First-principles data

Hf2TiS3Se3 (space group P3m1) | optPBE-vdW (remark: doubtful: the gap is so narrow that the bands may be inverted) | hole mass (harmonic mean over directions) 0.165 m_e
NaLi3Cu4S4 (space group C2/m, #12) | GGA-PBEsol | hole mass (harmonic mean over directions) 0.275 m_e | shear modulus (Hill average) 18.85 GPa | Young's modulus (Hill average) 50.80 GPa | highest zone-centre vibration of the computed cell 358.7 cm⁻¹ | energy of mixing from NaCuS and LiCuS in the P63/mmc structure 7.403 meV/atom | Poisson's ratio (Hill average) 0.347
Mg4ZnO5 (space group I4/mmm, #139) | TASK | hole mass (harmonic mean over directions) 0.851 m_e
Ca3Sc2O6 (space group I4/mmm, #139) | r²SCAN | hole mass (harmonic mean over directions) 1.245 m_e
ScInCO (space group P63mc, #186) | MS0 | hole mass (harmonic mean over directions) 0.662 m_e
Ag2ScGaSSe3 (space group P1, #1) | r²SCAN (remark: doubtful) | hole mass (harmonic mean over directions) 1.078 m_e
Rb4Na2PAs (space group P-6m2, #187) | GGA-PBEsol (remark: doubtful: the gap is so narrow that the bands may be inverted) | hole mass (harmonic mean over directions) 0.850 m_e
Mg3ZnSi2O8 (space group P-3m1, #164) | r²SCAN (remark: doubtful) | hole mass (harmonic mean over directions) 1.963 m_e